{"compound": "metal/barrier/metal stack of fcc Cu(111), 4 atomic planes of NaCl-structure ZrN(001), and fcc Cu(111)", "system": "lowest layer first, 2D unit cells matched 15:8:15, largest strain 1.7%, close-packed atomic rows parallel, two aligned leads", "method": "PBEsol", "remark": "the same calculation in r2SCAN missed its lab check; an idealized interface", "interfacial work of adhesion between ZrN and the underlying Cu [J m⁻²]": 1.65}
{"compound": "monolayer AlInS₂Se in the α-In₂Se₃ structure (bottom to top: S-Al-Se-In-S)", "system": "E(AbCaB) − E(polar, fourfold metal below), AbCaB with sixfold metals and centred middle anion on its own relaxed lattice", "method": "PBEsol", "remark": "not checked against measurements", "ΔE_tot w.r.t. the polar polymorph [meV per 5-atom cell]": -89.92}
{"compound": "isolated Ni(ads) on biaxially strained Cu(110) (ε = −1.5%, compressive)", "method": "r2SCAN+rVV10", "nearest Cu neighbor distance in the transition-state geometry of the most favorable hop [Å]": 2.28, "vertical distance above the clean surface's outermost atom at the saddle of the minimum-barrier hop [Å]": 0.81, "Bader charge at the saddle point for the most favorable hop [e]": -0.05, "magnitude of the adatom's Hirshfeld spin moment at the transition state of the lowest-barrier hop [μB]": 0.67}
{"compound": "gas-phase reaction SbH2Et → SbH3 + C2H4", "method": "PBE0-D3(BJ)", "size of the imaginary frequency along the reaction coordinate at the transition state [1/cm]": 1005, "breaking C-H bond length in the transition state [Å]": 1.362, "breaking Sb-C bond length in the transition state [Å]": 2.902, "interatomic distance between antimony and hydrogen in the transition state, for the bond that forms [Å]": 1.957}
{"compound": "amorphous In-Ga-Zn oxide (In:Ga:Zn = 1:4:1)", "system": "O atom (bonded to 2 Ga and 1 Zn at 1.81 to 2.01 Å), defect-free, quenched sample 3", "method": "r²SCAN", "remark": "such values missed their lab check; a learned potential made the glass", "¹⁷O quadrupolar coupling constant C_Q [MHz]": 5.10, "EFG asymmetry parameter η": 0.73}
{"compound": "zinc-blende InP", "system": "substitutional Mg impurity at the In site neighboring H at an interstitial site (Mg_In–Hᵢ), global-minimum configuration found for each charge state", "method": "DD-r2SCAN", "Ω_rel at q = 0 [Å3]": 8.5, "slope of the defect formation energy versus biaxial strain in the (001) plane (tensile positive) for charge state 0 [meV/%]": -34, "dE_f/dε for uniaxial stress ∥ [110] (ε > 0 in tension, q = 0, min. over orientations) [meV/%]": -19, "highest slope of formation energy vs. tensile strain among defect orientations, uniaxial stress along [110], charge 0 [meV/%]": -15}
{"compound": "Al(CH₂CHCH₂)(C₂H₅)₂ adspecies on the Al termination of Ni₂Al₃(10-11)", "method": "r2SCAN+rVV10//rev-vdW-DF2", "remark": "the same calculation in rev-vdW-DF2 missed its lab check", "adsorbate binding energy (negative = attractive) [eV]": -2.47, "energy of formation from Al(s), CH₄(g) and H₂(g) [eV]": 4.32}
{"compound": "reaction Si2H6* → 2 SiH3* on Si-terminated PtSi(011) (axes b < a < c) precovered with 3.8 CH2CHCH2 per nm²", "system": "cell cross-section 1.58 nm^2", "method": "rev-vdW-DF2", "remark": "not checked against measurements", "ΔE_rxn (species adsorbed separately) [eV]": -0.74}
{"compound": "product-side complex on the gas-phase ligand-exchange pathway from SnCl₂ + GeH₄ to SnHCl + GeH₃Cl", "system": "spin singlet", "method": "PW6B95-D3(BJ)//ωB97X-D3(BJ)", "remark": "not checked against measurements", "H(298 K) − ΣH(free reactants, 298 K) [kJ mol⁻¹]": 44.8}
{"compound": "adsorbate-free InAs(110)", "system": "etch step *AsH + HF(g) → F (on 1 In) + *AsH-H (HF splitting its H-F bond; once the site has reacted with 1 HF), supercell cross-section 1.57 nm²", "method": "HSE06-D3(BJ)//r2SCAN+rVV10", "remark": "its k-points omit Γ, so the gap may be too wide; the product is barely a minimum", "calculated thin-slab band gap including surface states with the products adsorbed [eV]": 2.03}
{"compound": "tetragonal HfAl₃", "space_group": "I4/mmm, No. 139", "system": "unsupported 2.35-nm-thick nanosheet with (112) faces, made, Al3Ti-type (D0₂₂), slab of 10 atomic layers", "method": "PBEsol on rescaled r2SCAN geometries", "remark": "not checked against measurements", "E − E_bulk per atom at 0 K [eV per atom]": 0.153, "(E − E_bulk)/A at 0 K (A the nominal surface area) [J m⁻²]": 1.70}
{"compound": "Al(N(CH3)2)2(acac) adsorbed on Al/Cu-terminated η2-CuAl(001) (axes b < c < a)", "system": "acac: acetylacetonate", "method": "r2SCAN+rVV10//rev-vdW-DF2", "remark": "the same calculation in rev-vdW-DF2 missed its lab check on binding energies", "ΔG of adsorption at 200 °C and a pressure of 10 Pa, harmonic adsorbate model [eV]": -1.64, "ΔG of adsorption at 300 °C and a pressure of 10 Pa, harmonic adsorbate model [eV]": -1.28, "ΔG of adsorption at 400 °C and a pressure of 10 Pa, harmonic adsorbate model [eV]": -0.92}
{"compound": "grain boundary diffusion of Ta along the Σ3(111)[1-10] symmetric tilt boundary of fcc Rh", "method": "r²SCAN", "remark": "this method missed its lab check", "activation enthalpy of diffusion in the [1-10] direction, including any defect formation enthalpy [eV]": 3.36, "activation enthalpy of diffusion in the [11-2] direction, including any defect formation enthalpy [eV]": 3.36, "minimum activation energy over directions, referenced to bulk diffusion [eV]": -0.35, "difference between grain-boundary and bulk activation energies plus segregation energy (lowest-barrier direction) [eV]": -0.43}
{"compound": "hexagonal VN", "space_group": "P-6m2, No. 187", "system": "substitutional Zn impurity at the vanadium site (Zn_V)", "method": "optB86b-vdW on r2SCAN geometries", "remark": "not checked against measurements; a structure wasn't relaxed in its final electronic state", "dissolution energy of Zn with elemental bulk Zn and V as reference states [eV]": 4.80}
{"compound": "V_N near the HfO₂/GaN(0001) interface", "system": "0.9 Å into the GaN from interface 2, the N face, (000-1), of GaN against HfO2, total charge +2, reaction: H in the N vacancy → the vacancy + H on a nearby anion", "method": "r²SCAN", "remark": "one path at one site in one model; the products have a lower arrangement; only H's modes are counted; not checked against measurements", "vibrational zero-point term in the forward activation barrier for ¹H [eV]": -0.056, "zero-point correction to the forward migration or reaction barrier for ²H [eV]": -0.040, "ZPE correction to the reverse activation energy (H) [eV]": -0.186, "zero-point energy correction to the reverse barrier for deuterium [eV]": -0.131, "zero-point energy correction to the reaction energy, with hydrogen [eV]": 0.129, "zero-point energy correction to the reaction energy, with deuterium [eV]": 0.092}
{"compound": "clean Ta(110) surface", "system": "surface Ta atom (bonded to H and 10 Ta, and to C of the adsorbate; level with the adsorbate-free surface's top heavy atom; one of 2 alike) beside intact adsorbed aniline, surface coverage 0.81 nm⁻²", "method": "RPBE ΔSCF on r2SCAN+rVV10 geometries", "remark": "its lab check passed, but had no case like this", "Ta 4f7/2 core-level binding energy (CLBE, Fermi-level reference, aligned to one measured peak) [eV]": 21.98, "ΔE_B(Ta 4f7/2) relative to the substrate line [eV]": 0.41}